Calculated properties

According to DD-RSH-CAM, a nitrogen interstitial defect (N_i) in hafnium zirconium oxide HfZrO4 (space group P2_1) (an ordered alloy) (remark: a lower state may be missing; this method missed its lab check on levels) has a ZPL for capture of a valence-band hole (initial charge state -1) of 3.66 eV, a Franck-Condon shift d_FC for capture of a hole by a center of charge -1 of 1.44 eV, a mean phonon energy ħω for hole capture at q = -1 of 79 meV, a classical barrier ΔE_b for non-radiative hole capture in the -1 charge state of 0.85 eV, a PL peak position for radiative hole capture by the -1 charge state of 2.22 eV and a spectral width of the emission at T = 300 K (h⁺ capture, initial q = -1) of 0.83 eV.
According to r²SCAN with HSE06 band edges, a hydrogen interstitial defect (H_i) in Ge (remark: an unsure finite-size correction; this method missed its lab check on levels) has a ZPL of the conduction-band-to-defect transition (initial charge state 0) of 0.52 eV and a relaxation energy for electron capture in charge state 0 of 0.99 eV.
According to DD-RSH-CAM, palladium on the silicon site (Pd_Si) in β-N4Si3 has a ZPL of the conduction-band-to-defect transition (initial charge state -1) of 3.72 eV, a relaxation energy for electron capture in charge state -1 of 0.75 eV, a mean energy of the phonons coupled to electron capture by a center of charge -1 of 100 meV, a lower-bound estimate of the Huang–Rhys parameter S for electron trapping in charge state -1 of 7.5, a classical activation energy for non-radiative electron capture by a centre of charge -1 of 2.95 eV and an emission peak energy for radiative electron capture in charge state -1 of 2.97 eV.
At the hybrid DFT (HSE06) level, interstitial P in ferroelectric LiNbO3 (space group R3c) (remark: a lower state may be missing; this method missed its lab check on levels) shows a ZPL for capture of a valence-band hole (initial charge state +2) of 4.45 eV, a Franck-Condon shift d_FC for capture of a hole by a center of charge +2 of 0.54 eV, a mean phonon energy ħω for hole capture at q = +2 of 92 meV, a Huang–Rhys factor S (lower bound, hole capture, q = +2) of 5.9, a classical barrier ΔE_b for non-radiative hole capture in the +2 charge state of 7.09 eV and a PL peak position for radiative hole capture by the +2 charge state of 3.91 eV.
At the hybrid DFT (HSE06) level, an iron interstitial defect (Fe_i) in zincblende BP (remark: a lower state may be missing; this method missed its lab check on levels) shows a ZPL of the conduction-band-to-defect transition (initial charge state +1) of 1.35 eV, a relaxation energy for electron capture in charge state +1 of 0.11 eV, a mean energy of the phonons coupled to electron capture by a center of charge +1 of 59 meV, a lower-bound estimate of the Huang–Rhys parameter S for electron trapping in charge state +1 of 1.9, a classical activation energy for non-radiative electron capture by a centre of charge +1 of 3.50 eV and an emission peak energy for radiative electron capture in charge state +1 of 1.24 eV.
At the DD-RSH-CAM level, tungsten on the tin site (W_Sn) in rutile O2Sn (space group P4_2/mnm) shows a ZPL for capture of a valence-band hole (initial charge state +1) of 2.74 eV, a Franck-Condon shift d_FC for capture of a hole by a center of charge +1 of 0.93 eV, a mean phonon energy ħω for hole capture at q = +1 of 81 meV, a Huang–Rhys factor S (lower bound, hole capture, q = +1) of 11.4, a classical barrier ΔE_b for non-radiative hole capture in the +1 charge state of 0.89 eV and a PL peak position for radiative hole capture by the +1 charge state of 1.81 eV.
According to DD-RSH-CAM, a phosphorus interstitial defect (P_i) in 2H-S2W (remark: a lower state may be missing; this method missed its lab check on levels) has a ZPL of the conduction-band-to-defect transition (initial charge state 0) of 1.42 eV, a relaxation energy for electron capture in charge state 0 of 0.08 eV, a mean energy of the phonons coupled to electron capture by a center of charge 0 of 37 meV, a lower-bound estimate of the Huang–Rhys parameter S for electron trapping in charge state 0 of 2.0, a classical activation energy for non-radiative electron capture by a centre of charge 0 of 5.99 eV and an emission peak energy for radiative electron capture in charge state 0 of 1.34 eV.
According to r²SCAN+rVV10 with HSE06 band edges, C on Se's site in 2H-WSe2 (space group P63/mmc) has a ZPL for capture of a valence-band hole (initial charge state -1) of 0.81 eV, a Franck-Condon shift d_FC for capture of a hole by a center of charge -1 of 0.05 eV and a spectral width of the emission at T = 300 K (h⁺ capture, initial q = -1) of 0.12 eV.
According to r²SCAN with HSE06 band edges, a gold interstitial defect (Au_i) in cubic In2O3 (remark: a lower state may be missing) has a ZPL of the conduction-band-to-defect transition (initial charge state +2) of 1.63 eV, a relaxation energy for electron capture in charge state +2 of 0.89 eV, a mean energy of the phonons coupled to electron capture by a center of charge +2 of 44 meV, a lower-bound estimate of the Huang–Rhys parameter S for electron trapping in charge state +2 of 20.2, a classical activation energy for non-radiative electron capture by a centre of charge +2 of 0.15 eV and an emission linewidth at 300 K for electron capture by the +2 charge state of 0.56 eV.
At the DD-RSH-CAM level, interstitial Cr in MgO (space group Fm-3m) (remark: a lower state may be missing; the guest may have taken a host atom's site; this method missed its lab check on levels) shows a ZPL of the conduction-band-to-defect transition (initial charge state +3) of 4.57 eV, a relaxation energy for electron capture in charge state +3 of 2.01 eV, a mean energy of the phonons coupled to electron capture by a center of charge +3 of 77 meV, a lower-bound estimate of the Huang–Rhys parameter S for electron trapping in charge state +3 of 26.1, a classical activation energy for non-radiative electron capture by a centre of charge +3 of 0.82 eV and an emission peak energy for radiative electron capture in charge state +3 of 2.56 eV.
At the hybrid DFT (HSE06) level, titanium on the zirconium site (Ti_Zr) in zirconium oxide ZrO2 (space group Pca2_1) (remark: this method missed its lab check on levels) shows a ZPL for capture of a valence-band hole (initial charge state -1) of 3.73 eV, a Franck-Condon shift d_FC for capture of a hole by a center of charge -1 of 1.11 eV, a mean phonon energy ħω for hole capture at q = -1 of 69 meV, a Huang–Rhys factor S (lower bound, hole capture, q = -1) of 16.2, a classical barrier ΔE_b for non-radiative hole capture in the -1 charge state of 1.54 eV and a PL peak position for radiative hole capture by the -1 charge state of 2.62 eV.
At the hybrid DFT (HSE06) level, antimony on the zinc site (Sb_Zn) in zinc selenide ZnSe shows a ZPL for capture of a valence-band hole (initial charge state 0) of 1.85 eV, a Franck-Condon shift d_FC for capture of a hole by a center of charge 0 of 0.52 eV, a mean phonon energy ħω for hole capture at q = 0 of 15 meV, a Huang–Rhys factor S (lower bound, hole capture, q = 0) of 34.0, a classical barrier ΔE_b for non-radiative hole capture in the 0 charge state of 0.85 eV and a PL peak position for radiative hole capture by the 0 charge state of 1.33 eV.
According to r²SCAN with HSE06 band edges, ruthenium on the strontium site (Ru_Sr) in cubic O3SrTi has a ZPL for capture of a valence-band hole (initial charge state +1) of 1.82 eV, a Franck-Condon shift d_FC for capture of a hole by a center of charge +1 of 0.77 eV, a mean phonon energy ħω for hole capture at q = +1 of 63 meV, a Huang–Rhys factor S (lower bound, hole capture, q = +1) of 12.2, a classical barrier ΔE_b for non-radiative hole capture in the +1 charge state of 0.35 eV and a spectral width of the emission at T = 300 K (h⁺ capture, initial q = +1) of 0.57 eV.
According to r²SCAN with HSE06 band edges, ruthenium on the gallium site (Ru_Ga) in gallium aluminum nitride GaAl7N8 (space group Cm) (an ordered alloy) has a ZPL for capture of a valence-band hole (initial charge state 0) of 2.91 eV, a Franck-Condon shift d_FC for capture of a hole by a center of charge 0 of 0.72 eV, a mean phonon energy ħω for hole capture at q = 0 of 78 meV, a Huang–Rhys factor S (lower bound, hole capture, q = 0) of 9.3, a classical barrier ΔE_b for non-radiative hole capture in the 0 charge state of 1.65 eV and a spectral width of the emission at T = 300 K (h⁺ capture, initial q = 0) of 0.59 eV.
At the hybrid DFT (HSE06) level, an arsenic interstitial defect (As_i) in normal spinel Al2MgO4 (remark: a lower state may be missing; a charge may not be stable; this method missed its lab check on levels) shows a ZPL for capture of a valence-band hole (initial charge state +2) of 3.68 eV, a Franck-Condon shift d_FC for capture of a hole by a center of charge +2 of 2.35 eV, a mean phonon energy ħω for hole capture at q = +2 of 57 meV, a classical barrier ΔE_b for non-radiative hole capture in the +2 charge state of 0.19 eV, a PL peak position for radiative hole capture by the +2 charge state of 1.33 eV and a spectral width of the emission at T = 300 K (h⁺ capture, initial q = +2) of 0.96 eV.
At the DD-RSH-CAM level, Ca on Ti's site in rutile TiO2 (space group P42/mnm) shows a ZPL of the conduction-band-to-defect transition (initial charge state -1) of 3.19 eV, a relaxation energy for electron capture in charge state -1 of 1.56 eV, a mean energy of the phonons coupled to electron capture by a center of charge -1 of 60 meV, a lower-bound estimate of the Huang–Rhys parameter S for electron trapping in charge state -1 of 26.0, a classical activation energy for non-radiative electron capture by a centre of charge -1 of 0.43 eV and an emission peak energy for radiative electron capture in charge state -1 of 1.63 eV.
At the r²SCAN with HSE06 band edges level, ruthenium on the tantalum site (Ru_Ta) in B-O5Ta2 (space group C2/c) shows a ZPL for capture of a valence-band hole (initial charge state -1) of 2.60 eV, a Franck-Condon shift d_FC for capture of a hole by a center of charge -1 of 0.65 eV, a mean phonon energy ħω for hole capture at q = -1 of 88 meV, a Huang–Rhys factor S (lower bound, hole capture, q = -1) of 7.4, a classical barrier ΔE_b for non-radiative hole capture in the -1 charge state of 1.47 eV and a spectral width of the emission at T = 300 K (h⁺ capture, initial q = -1) of 0.58 eV.
At the DD-RSH-CAM level, lithium on the carbon site (Li_C) in 3C-CSi (remark: a charge may not be stable) shows a ZPL for capture of a valence-band hole (initial charge state +2) of 1.49 eV, a Franck-Condon shift d_FC for capture of a hole by a center of charge +2 of 0.36 eV, a mean phonon energy ħω for hole capture at q = +2 of 73 meV, a Huang–Rhys factor S (lower bound, hole capture, q = +2) of 5.0, a classical barrier ΔE_b for non-radiative hole capture in the +2 charge state of 0.88 eV and a PL peak position for radiative hole capture by the +2 charge state of 1.13 eV.
At the r²SCAN with HSE06 band edges level, hydrogen on the phosphorus site (H_P) in gallium phosphide GaP shows a ZPL of the conduction-band-to-defect transition (initial charge state +2) of 1.43 eV, a relaxation energy for electron capture in charge state +2 of 0.37 eV, a mean energy of the phonons coupled to electron capture by a center of charge +2 of 36 meV, a classical activation energy for non-radiative electron capture by a centre of charge +2 of 0.75 eV and an emission linewidth at 300 K for electron capture by the +2 charge state of 0.35 eV.
At the r²SCAN+rVV10 with HSE06 band edges level, a nickel interstitial defect (Ni_i) in As2Se3 (space group C2/m) (remark: a lower state may be missing; a charge may not be stable; this method missed its lab check on levels) shows a ZPL of the conduction-band-to-defect transition (initial charge state +1) of 0.67 eV, a relaxation energy for electron capture in charge state +1 of 0.21 eV, a mean energy of the phonons coupled to electron capture by a center of charge +1 of 21 meV, a lower-bound estimate of the Huang–Rhys parameter S for electron trapping in charge state +1 of 10.1, a classical activation energy for non-radiative electron capture by a centre of charge +1 of 0.24 eV and an emission linewidth at 300 K for electron capture by the +1 charge state of 0.25 eV.
At the hybrid DFT (HSE06) level, chlorine on the oxygen site (Cl_O) in YAG (Al5O12Y3) (space group Ia-3d) (remark: a lower state may be missing; a charge may not be stable; this method missed its lab check on levels) shows a ZPL for capture of a valence-band hole (initial charge state 0) of 5.95 eV, a Franck-Condon shift d_FC for capture of a hole by a center of charge 0 of 0.95 eV, a mean phonon energy ħω for hole capture at q = 0 of 62 meV, a Huang–Rhys factor S (lower bound, hole capture, q = 0) of 15.2, a classical barrier ΔE_b for non-radiative hole capture in the 0 charge state of 6.62 eV and a PL peak position for radiative hole capture by the 0 charge state of 5.00 eV.
At the DD-RSH-CAM level, tin on the yttrium site (Sn_Y) in cubic O3Y2 (on the 8a site with 6 O neighbours at a mean 2.28 Å) (remark: a charge may not be stable; the carriers may be the host's own; this method missed its lab check on levels) shows a ZPL for capture of a valence-band hole (initial charge state -2) of 6.33 eV, a Franck-Condon shift d_FC for capture of a hole by a center of charge -2 of 1.38 eV, a mean phonon energy ħω for hole capture at q = -2 of 44 meV, a Huang–Rhys factor S (lower bound, hole capture, q = -2) of 31.4, a classical barrier ΔE_b for non-radiative hole capture in the -2 charge state of 4.47 eV and a PL peak position for radiative hole capture by the -2 charge state of 4.96 eV.
According to hybrid DFT (HSE06), an Er substitutional on In in InAl7N8 (space group Cm, No. 8) (alloy with ordered site occupancies) has a ZPL of the conduction-band-to-defect transition (initial charge state +1) of 4.31 eV, a relaxation energy for electron capture in charge state +1 of 0.72 eV, a mean energy of the phonons coupled to electron capture by a center of charge +1 of 70 meV, a lower-bound estimate of the Huang–Rhys parameter S for electron trapping in charge state +1 of 10.4, a classical activation energy for non-radiative electron capture by a centre of charge +1 of 4.46 eV and an emission peak energy for radiative electron capture in charge state +1 of 3.59 eV.
At the DD-RSH-CAM level, substitutional cadmium (Cd_C) in cubic diamond (C) shows a ZPL of the conduction-band-to-defect transition (initial charge state 0) of 2.84 eV, a relaxation energy for electron capture in charge state 0 of 0.09 eV, a mean energy of the phonons coupled to electron capture by a center of charge 0 of 120 meV, a lower-bound estimate of the Huang–Rhys parameter S for electron trapping in charge state 0 of 0.8, a classical activation energy for non-radiative electron capture by a centre of charge 0 of 19.95 eV and an emission peak energy for radiative electron capture in charge state 0 of 2.75 eV.
At the hybrid DFT (HSE06) level, Cr on Y's site in YAl3N4 (space group Cm) (an ordered alloy) (remark: this method missed its lab check on levels) shows a ZPL for capture of a valence-band hole (initial charge state 0) of 2.20 eV, a Franck-Condon shift d_FC for capture of a hole by a center of charge 0 of 0.81 eV, a mean phonon energy ħω for hole capture at q = 0 of 81 meV, a Huang–Rhys factor S (lower bound, hole capture, q = 0) of 10.1, a classical barrier ΔE_b for non-radiative hole capture in the 0 charge state of 0.59 eV and a PL peak position for radiative hole capture by the 0 charge state of 1.39 eV.
According to DD-RSH-CAM, a molybdenum interstitial defect (Mo_i) in aluminum nitride AlN (remark: a lower state may be missing; this method missed its lab check on levels) has a ZPL for capture of a valence-band hole (initial charge state +1) of 3.38 eV, a Franck-Condon shift d_FC for capture of a hole by a center of charge +1 of 1.02 eV, a mean phonon energy ħω for hole capture at q = +1 of 68 meV, a classical barrier ΔE_b for non-radiative hole capture in the +1 charge state of 1.37 eV, a PL peak position for radiative hole capture by the +1 charge state of 2.36 eV and a spectral width of the emission at T = 300 K (h⁺ capture, initial q = +1) of 0.67 eV.
According to DD-RSH-CAM, barium on the gallium site (Ba_Ga) in gallium arsenide GaAs (remark: this method missed its lab check on levels) has a ZPL of the conduction-band-to-defect transition (initial charge state 0) of 0.89 eV, a relaxation energy for electron capture in charge state 0 of 0.36 eV, a mean energy of the phonons coupled to electron capture by a center of charge 0 of 19 meV, a classical activation energy for non-radiative electron capture by a centre of charge 0 of 0.19 eV, an emission peak energy for radiative electron capture in charge state 0 of 0.52 eV and an emission linewidth at 300 K for electron capture by the 0 charge state of 0.33 eV.
At the r²SCAN with HSE06 band edges level, manganese on the copper site (Mn_Cu) in copper oxide Cu2O (space group Pn-3m) (remark: this method missed its lab check on levels) shows a ZPL for capture of a valence-band hole (initial charge state 0) of 1.41 eV, a Franck-Condon shift d_FC for capture of a hole by a center of charge 0 of 0.09 eV and a spectral width of the emission at T = 300 K (h⁺ capture, initial q = 0) of 0.16 eV.
At the DD-RSH-CAM level, Y on B's site in h-BN (space group P63/mmc) shows a ZPL of the conduction-band-to-defect transition (initial charge state +1) of 5.42 eV, a relaxation energy for electron capture in charge state +1 of 0.81 eV, a mean energy of the phonons coupled to electron capture by a center of charge +1 of 117 meV, a lower-bound estimate of the Huang–Rhys parameter S for electron trapping in charge state +1 of 6.9, a classical activation energy for non-radiative electron capture by a centre of charge +1 of 6.55 eV and an emission peak energy for radiative electron capture in charge state +1 of 4.61 eV.
According to r²SCAN+rVV10 with HSE06 band edges, Cr on Ga's site in zinc-blende GaSb (space group F-43m) (remark: an unsure finite-size correction; this method missed its lab check on levels) has a ZPL for capture of a valence-band hole (initial charge state -1) of 0.46 eV, a Franck-Condon shift d_FC for capture of a hole by a center of charge -1 of 0.09 eV and a spectral width of the emission at T = 300 K (h⁺ capture, initial q = -1) of 0.16 eV.
At the hybrid DFT (HSE06) level, vanadium on the zinc site in zinc oxide ZnO (remark: this method missed its lab check on levels) shows a ZPL for capture of a valence-band hole (initial charge state +1) of 1.40 eV, a Franck-Condon shift d_FC for capture of a hole by a center of charge +1 of 1.03 eV, a mean phonon energy ħω for hole capture at q = +1 of 73 meV, a Huang–Rhys factor S (lower bound, hole capture, q = +1) of 14.2 and a classical barrier ΔE_b for non-radiative hole capture in the +1 charge state of 0.03 eV.
According to DD-RSH-CAM, Rh on Al's site in α-Al2O3 (space group R-3c) has a ZPL for capture of a valence-band hole (initial charge state -1) of 6.33 eV, a Franck-Condon shift d_FC for capture of a hole by a center of charge -1 of 1.64 eV, a mean phonon energy ħω for hole capture at q = -1 of 81 meV, a Huang–Rhys factor S (lower bound, hole capture, q = -1) of 20.3, a classical barrier ΔE_b for non-radiative hole capture in the -1 charge state of 3.36 eV and a PL peak position for radiative hole capture by the -1 charge state of 4.70 eV.